Computed values

amorphous InGaZnO4, O atom (bonded to 1 In and 2 Ga; 3.19 Å from the defect) at an O vacancy (charge +2; the missing O was bonded to 1 In, 2 Ga and 1 Zn; nearest metals Ga at 2.2 Å, Ga at 2.2 Å, In at 2.3 Å, Zn at 2.7 Å and In at 3.3 Å) by r²SCAN (remark: not checked against measurements; a learned potential made the glass; without the cell's charged background, about 0.2 eV higher per unit of positive charge; with the core hole its sign may differ) => ΔE$_{B}$(O 1s, initial state) with respect to the pristine-film O average 0.20 eV, initial-state O 1s core-level shift (CLS) from the same atom's binding energy in the pristine structure 0.08 eV